Simulation summary

- Se3Sr4 [C2/m]: r²SCAN a-axis length 7.633 Å, unit-cell parameter b 4.412 Å, cell parameter along the c axis 14.71 Å, density ρ 3.997 g cm⁻³, average nearest-neighbor distance ⟨dNN⟩ 3.126 Å, mean nearest-neighbour (NN) distance of selenium for a coordination number of 6 3.130 Å
- CaPtPdIn [F-43m], (110) surface, 4.7 Å film: r²SCAN workfunction 3.05 eV
- BrHIY [P-3m1], nanosheet, layer count 1: r²SCAN+D3(BJ) cleavage energy 0.24 J m-2
- CaSrTe4(100) [P4/nbm], 3.4-Å-thick slab: r²SCAN surface energy σ 0.50 J m-2
- HfTi2Sb [P21/m]: GGA-PBEsol average volume per atom 19.0 Å³ per atom
- Sr3GeO5 [I4/mcm], Sn substituting for Ge, 1 in 4: GGA-PBEsol substitution energy 2.22 eV
- zinc silicate [P-3m1]: GGA-PBEsol E_form -1.99 eV per atom; vs measured: Zn2SiO4 (R-3): formation enthalpy = -1643.1 kJ/mol (298 K)
- BiPdTi6 [Pm-3], neutral bismuth vacancy, 32-atom supercell, elemental reference states: HSE06 (remark: doubtful: it includes the strain energy of another functional's geometry) energy of formation 3.84 eV
- Bi2Rh(010) [P21/c], 6.8-Å-thick slab: HSEsol+SOC (remark: doubtful: this k-mesh is coarse for a metal) E_vac − E_VBM 4.13 eV
- trivanadium tetrasulfide(110) [C2/m], 9.2-Å-thick slab: GGA-PBEsol (remark: not the ground state) average nearest-neighbor distance ⟨dNN⟩ 2.258 Å, vertical distance between the film's topmost and bottommost nuclei 8.576 Å, minimum nearest-neighbour distance 2.201 Å
- CaGaPdSr(110) [Amm2], 10.7-Å-thick slab: TM average DOS within approximately ±0.2 eV of the Fermi level 0.716 states/eV per atom
- FrZnAs [P63/mmc], In substituting for Zn, 1 in 8: optPBE-vdW (remark: doubtful) total spin moment per cell 0.112 Bohr magnetons, largest single-site spin moment (m_max) 0.015 Bohr magnetons